Computed values

NaInBr$_{4}$ (P2$_{1}$2$_{1}$2$_{1}$) by r²SCAN+rVV10 -> ⟨q$_{Bader}$⟩(Na) 0.89 e, ⟨q$_{Bader}$⟩(In) 1.46 e, ⟨q$_{Bader}$⟩(Br) -0.59 e
BaSrPdF6 (Aea2) by r²SCAN -> barium electric field gradient (V$_{zz}$) 1.67 ×10²¹ V/m², η of the EFG at Ba 0.23, absolute value of eQV_zz/h at the barium nucleus 9.54 MHz, highest ν$_{NQR}$(Ba) 4.81 MHz, strontium electric field gradient (V$_{zz}$) 4.12 ×10²¹ V/m², η of the EFG at Sr 0.24
La$_{2}$Ni$_{4}$ZnGe$_{3}$ (P$\bar{4}$m2) by r²SCAN -> ⟨q$_{Bader}$⟩(La) 1.53 e, ⟨q$_{Bader}$⟩(Ni) -0.44 e, ⟨q$_{Bader}$⟩(Zn) 0.04 e, ⟨q$_{Bader}$⟩(Ge) -0.45 e
Y2Al3Si (Pmm2) by r²SCAN -> worst-axis ρ$_{0λ}$ 29.4 ×10⁻¹⁶ Ω m²